| crystal | symmetry | case | functional | remark | result |
|---|---|---|---|---|---|
| alpha-VIr | Cmmm | -0.5% uniaxial strain along [100] | PBEsol+SOC | - | Fermi velocity averaged over the Fermi surface 2.607 10⁵ m/s |
| NiAs-type TiSe | P63/mmc | (11-20) biaxial strain, ε = -2% | LDA | doubtful | Fermi velocity averaged over the Fermi surface 2.324 10⁵ m/s |
| AgGa3 | P4/mmm | - | r²SCAN | doubtful | Fermi velocity averaged over the Fermi surface 10.62 10⁵ m/s |
| Zr3Te | Pm-3m | fixed Ti3Te cell | HISS | doubtful | Fermi velocity averaged over the Fermi surface 4.881 10⁵ m/s |
| AuScMg2 | P4mm | - | HSE06 | doubtful | Fermi velocity averaged over the Fermi surface 7.146 10⁵ m/s |
| Pd2ZrCa | P4/mmm | - | MS0 | doubtful | Fermi velocity averaged over the Fermi surface 4.767 10⁵ m/s |
| BiPb2Sr | P4/mmm | under biaxial strain of +1.6% in the (110) plane, other dimensions fixed | HSE06 | - | Fermi velocity averaged over the Fermi surface 6.843 10⁵ m/s; ΔE vs. the undeformed cell 4.016 meV atom⁻¹; mean biaxial stress (tension positive) 1.316 GPa |
| RuY2Ca | P4/mmm | - | MS-B86bl | doubtful | Fermi velocity averaged over the Fermi surface 2.912 10⁵ m/s |
| LaCo | R-3m | - | MS-PBEl | - | Fermi velocity averaged over the Fermi surface 1.824 10⁵ m/s |
| RhTi2 | I4/mmm | under biaxial strain of -3.6% in the (001) plane, other dimensions fixed | LAK | - | Fermi velocity averaged over the Fermi surface 4.928 10⁵ m/s; ΔE vs. the undeformed cell 55.72 meV atom⁻¹; mean biaxial stress (tension positive) -16.99 GPa |
| Si2GeGa | Cm | - | HSE06 | doubtful | Fermi velocity averaged over the Fermi surface 10.19 10⁵ m/s |
| InZnAgMn | P4mm | - | AM05 | - | Fermi velocity averaged over the Fermi surface 4.240 10⁵ m/s; highest spin moment of any atom 3.031 μ_B |